Simulation summary

We ran r2SCAN on a tin dopant on a zirconium site in baddeleyite (ZrO2) (in its lowest form at each charge) (remark: not checked against measurements) and found that its relaxation volume in charge state 0 is -0.2 Å^3, its slope of the defect formation energy versus biaxial strain in the (001) plane (tensile positive) for charge state 0 is 37 meV/% and its strain derivative of the defect formation energy under uniaxial tension along [100], charge state 0 is 2 meV/%.

We ran RPBE on rescaled r2SCAN geometries on a free-standing 0.45 nm thick (110) film of MoSi2 (space group I4/mmm) (2 atomic layers) and found that its density of states at the Fermi level is 0.664 states/(eV atom).

We ran CCSD(T)//ωB97X-D3(BJ) on SiCl(OH)⁻ formation by electron attachment to gas-phase SiCl2(OH) with loss of a neutral chlorine atom (remark: not checked against measurements) and found that its thermochemical reaction threshold ΔE(0 K) is 2.24 eV.

When LaAu (space group Cmcm) (r2SCAN structure, axes a < c < b) is calculated with PBEsol, the G/A (ballistic) across (111) is 0.475 ×10¹⁵ S/m².